{"compound": "dissociation of adsorbed HCOOH to adsorbed COOH and H on Ir(111) with 3.1 preadsorbed acetylacetonate ligands per nm²", "system": "1.61 nm² cell, acac: acetylacetonate", "method": "harmonic transition-state theory on RPBE//rev-vdW-DF2", "remark": "the layer rearranges into a lower form than its reference; the layer has a lower arrangement that the search missed; counts from the reactant's rearranged layer; the top may be too high, as its layer is in a higher form than the reactant's; the search may have missed a lower arrangement of the layer", "log10 of the forward rate coefficient in s⁻¹ at 200 °C": -10.4, "log10 of the forward rate coefficient in s⁻¹ at 300 °C": -6.6, "log10 of the forward rate coefficient in s⁻¹ at 400 °C": -4.0}
{"compound": "Rh(CH3)(PF3)2* + H* → Rh(PF3)2* + CH4* on Rh(100)", "method": "harmonic transition-state theory on r²SCAN+rVV10//rev-vdW-DF2", "remark": "the same calculation in rev-vdW-DF2 missed its lab check on barriers; a bond is so stretched that an adsorbate may be little more than its pieces; the barrier may be far too high, as the path may not begin at the reactant's lowest pose", "log10(kf/s⁻¹) at 200 °C, per site at unit coverages": 3.8, "log10(kf/s⁻¹) at 300 °C, per site at unit coverages": 5.5, "log10(kf/s⁻¹) at 400 °C, per site at unit coverages": 6.7}
{"compound": "Si2H6* → SiH3SiH2* + H* on Ru(10-15) already carrying 8.9 × 10¹⁴ O adatoms/cm²", "system": "surface cell area 1.35 nm²", "method": "harmonic transition-state theory on rev-vdW-DF2", "remark": "this method missed its lab check on clean surfaces' barriers; it may split as it lands; the search may have missed a lower arrangement of the layer; the barrier may be too low, as DFT didn't follow the whole path", "log10 of the forward rate coefficient in s⁻¹ at 200 °C": 12.8, "log10 of the forward rate coefficient in s⁻¹ at 300 °C": 12.9, "log10 of the forward rate coefficient in s⁻¹ at 400 °C": 13.0}
{"compound": "CH3CH(CH3)OH(ads) → CH3CH(CH3)O(ads) + H(ads) on Mo(110) at a (CH3)3CN precoverage of 2.9 nm⁻²", "system": "surface cell area 1.75 nm²", "method": "harmonic transition-state theory on RPBE//rev-vdW-DF2", "remark": "may be too fast, as any rise to the separated fragments isn't counted; the reactant is unbound in this method, so this means little", "log10 of the forward rate coefficient in s⁻¹ at 200 °C": 8.3, "log10 of the forward rate coefficient in s⁻¹ at 300 °C": 8.9, "log10 of the forward rate coefficient in s⁻¹ at 400 °C": 9.4}